Pd segregated at the Σ3 (112)[11̄0] symmetric tilt grain boundary in fcc Rh, one solute atom per 0.71 nm² by r²SCAN (remark: this method missed its lab check) => segregation energy from a substitutional site in bulk Rh (negative if bound) (most stable site) -0.19 eV